First-principles data

trigonal PtSeTe (space group P3m1), ultrathin sheet, 1L by PBEsol (remark: doubtful: it includes the strain energy of another functional's geometry) → energy of formation -0.31 eV per atom
monoclinic NbTaSc₂O₈ (space group P2) by AM05 (remark: doubtful: it includes the strain energy of another functional's geometry) → energy of formation -3.11 eV per atom
scheelite-type ReAgO₄ by r2SCAN → energy of formation -1.41 eV per atom [experimental value: formation enthalpy = -176 kcal/mol, or -1.27 eV/atom (298 K)]
rhombohedral GaInSe₂ (space group R3m) by PET-MAD-S 1.6 (machine-learned potential) (remark: doubtful: it includes the strain energy of another functional's geometry) → energy of formation -0.66 eV per atom
Nb2MoReS8 (space group Pmm2) by rev-vdW-DF2 → energy of formation -0.98 eV per atom
monoclinic Cd₂SbPS₆ (space group Cm) by PET-MAD-S 1.6+D3(BJ) (machine-learned potential) → energy of formation -0.48 eV per atom
wurtzite MgTe by PBEsol → energy of formation -0.82 eV per atom [experimental value: formation enthalpy = -208 kJ/mol (wurtzite (B4), 298 K)]
monoclinic InP₃O₉ (space group Cc) by PBE → energy of formation -2.08 eV per atom